Q: What does DFT (LDA) give for a neutral Sb-on-Cd antisite in BaCaCdSb2 [Cmc21] (30-atom cell, from the pure elements) (remark: doubtful: it includes the strain energy of another functional's geometry)?
A: The formation enthalpy is 1.37 eV.

Q: What does r²SCAN+rVV10 give for Bi4In8S3Se [#21] (remark: doubtful: it includes the strain energy of another functional's geometry)?
A: The ΔH_mix relative to In2BiSe (I41/amd) and In2BiS (I41/amd) is 1.485 meV atom⁻¹.

Task: estimate the DFT-HSE06 result for a (0 1 0)-oriented AuGaSe2 surface [#33] (12.8 Å film).
Answer: electron affinity (EA) 3.64 eV

Q: What does DFT-PBEsol give for a (0 1 0)-oriented Pd3Ti2 surface [#63] (7.0 Å film)?
A: The average nearest-neighbour interatomic distance is 2.579 Å, the height difference between the highest and lowest nuclei in the film is 4.586 Å and the shortest nearest-neighbor distance is 2.554 Å.

Q: What does TM give for a neutral missing Ca atom (VCa) (site 1 of 4) in Ca6PtRh [#38] (24-atom cell, from the pure elements) (remark: doubtful: it includes the strain energy of another functional's geometry)?
A: The formation enthalpy is 2.27 eV.

Task: estimate the DFT (LDA) result for Cr substituting for Si (site 2 of 3) in HP2-SiS2 [P21/c] (1 in 12) (remark: doubtful: it includes the strain energy of another functional's geometry).
Answer: ΔE_sub 1.44 eV

Task: estimate the vdW-DF3-opt1 result for a Cl substitutional on S (ClS) (site 1 of 2) in CP3S4Y8 [#166] (1 in 8).
Answer: average DOS within approximately ±0.4 eV of the Fermi level 0.310 states/eV per atom

Q: What does DFT-HSE06 give for Al8Ga8N15O [#160]?
A: The computed widest DOS gap near the Fermi level EF is 3.175 eV and the computed gap between the highest occupied and lowest unoccupied levels is 0.000 eV.

Task: estimate the r²SCAN+rVV10 result for a neutral missing Fe atom (VFe) in Ba2FeO6Ti [#225] (40-atom cell, from the pure elements).
Answer: formation enthalpy 8.07 eV

Q: What does GFN1-xTB (tight binding) give for Al5As2GaP4 [#156]?
A: The polycrystalline shear modulus in the Voigt-Reuss-Hill approximation is 34.52 GPa, the Young's modulus (Voigt–Reuss–Hill average) is 88.49 GPa, the C11 is 120.3 GPa, the C12 is 43.62 GPa, the C13 is 37.83 GPa and the C33 is 129.2 GPa.

Q: What does PET-OMat-S (machine-learned potential) give for BaMg [#123]?
A: The E_f is -0.05 eV atom⁻¹.

Task: estimate the DFT-PBEsol result for a (10-10)-oriented Cd3S2Se surface [#186] (7.3 Å film).
Answer: computed smallest valence-to-conduction band gap at the same k-point 1.380 eV